| Crystal | Space group | System | Functional | Remark | Result | experimental value |
|---|---|---|---|---|---|---|
| tetragonal Ba2Ca2Sb2Se | I4/mmm, tetragonal | - | SevenNet-0 (machine-learned potential) | - | energy of formation -1.28 eV per atom | - |
| W6PtAl | Pm-3 | - | r2SCAN+rVV10 | doubtful | density of states within about 0.2 eV of the Fermi level 0.345 states/eV per atom | - |
| Mg2HgZnS4 | I-42m | +1.5% shear strain between [100] and [001] | PET-OMat-S+D3(BJ) (machine-learned potential) | - | energy relative to the unstrained cell 0.435 meV/atom; shear stress 0.421 GPa | - |
| trigonal CsAgGeF6 | P312, trigonal | - | PBEsol+D3(BJ) | - | volume 19.1 Å³ per atom | - |
| hexagonal BaGeTeO6 | P-6c2, hexagonal | - | SevenNet-l3i5 (machine-learned potential) | - | energy of formation -1.80 eV per atom | - |
| trigonal NbW3S3Se5 | P3m1, trigonal | - | GFN1-xTB (tight binding) | doubtful: it relaxed to a cell whose proportions differ from the given one's by over 8% | volume 17.8 Å³ per atom | - |
| monoclinic Ge4SSe2Te | Pm, monoclinic | - | rev-vdW-DF2 | - | hole mass (harmonic mean over directions) 0.314 m_e | - |
| orthorhombic Ga6S2OSe6 | Imm2, orthorhombic | same cell size and shape as Al6S2OSe6 | HLE16 | doubtful | hole mass (harmonic mean over directions) 2.618 m_e | - |
| orthorhombic Ti3Ni4Ge4 | Immm, orthorhombic | - | DFT (r2SCAN) | - | lattice constant a 3.778 Å; lattice constant b 6.434 Å; lattice constant c 12.40 Å; density 7.370 g/cm³; mean distance to the nearest neighbour 2.422 Å; shortest distance from Ni to its first shell of neighbours 2.304 Å | - |
| triclinic C6H5BrN2 | P-1, triclinic | at 2 gigapascals | optPBE-vdW | doubtful | hole mass (harmonic mean over directions) 3.163 m_e | - |
| rhombohedral IrCuNi2Al4 | R-3m, rhombohedral | - | DFT (r2SCAN) | - | energy of formation -0.66 eV per atom | - |
| CoPd | Pmma | +3% biaxial strain in the (001) plane | PBEsol+DMFT | - | largest instantaneous moment of a d shell 1.939 μB | - |
| tetragonal Mn2Rh5Cu | I4/mmm, tetragonal | at 8 gigapascals | DFT (PBEsol) | not the ground state | volume 12.6 Å³ per atom | - |
| LiIn5S4Se4 | P-42m | +2% uniaxial strain along [110] | evGW0@r2SCAN | - | calculated band gap 2.31 eV | - |
| tetragonal ScRhPtSn | I-4m2, tetragonal | (110)-plane biaxial strain: +1.5% | DFT (PBEsol) | - | density of states within about 0.2 eV of the Fermi level 0.398 states/eV per atom; mean Fermi velocity 2.854 10⁵ m/s; energy relative to the unstrained cell 7.721 meV/atom; mean in-plane stress, positive in tension 5.043 GPa | - |
| trigonal Ta3Co7FeAl | P3m1, trigonal | - | SevenNet-0 (machine-learned potential) | - | volume 12.5 Å³ per atom | - |
| orthorhombic MgCdZnHgTe4 | Pmm2, orthorhombic | - | DFT (PBEsol) | - | mean electron mass 0.07 electron masses | - |
| RuNi2Cu3 | Pm | +2% biaxial strain in the (010) plane | MACE-MPA-0 (machine-learned potential) | - | energy relative to the unstrained cell 9.179 meV/atom; mean in-plane stress, positive in tension 5.987 GPa | - |
| rhombohedral SnSb2Te4 | R-3m, rhombohedral | at 3 gigapascals | r2SCAN+rVV10 | - | change in volume -6.720 % | - |
| orthorhombic HfO3 | Cmcm, orthorhombic | (010)-plane biaxial strain: +0.5% | r2SCAN+D3(BJ) | - | onset of strong absorption (10 per μm) 6.359 eV; reflectance at 589 nm 11.35 %; refractive index at 589 nm 2.016; extinction coefficient at 589 nm 0.000; refractive index at 193 nm 2.675; extinction coefficient at 193 nm 0.182 | - |
| hexagonal Hf3IrPdIn3 | P-6, hexagonal | - | hybrid DFT (HSE06) | - | density of states within about 0.2 eV of the Fermi level 0.308 states/eV per atom | - |
| rhombohedral RuCo3Ag | R3m, rhombohedral | at 4 gigapascals | PET-OMat-S (machine-learned potential) | - | volume 12.7 Å³ per atom | - |
| tetragonal InGaAlTe4 | I-4, tetragonal | - | hybrid DFT (HSE06) | - | density of states within about 0.4 eV of the Fermi level 0.235 states/eV per atom | - |
| C | P43212 | - | SevenNet-0 (machine-learned potential) | - | bulk modulus 529 GPa | C (diamond, Fd-3m): bulk modulus 444 GPa (298 K, isothermal, Reuss, from equation of state) |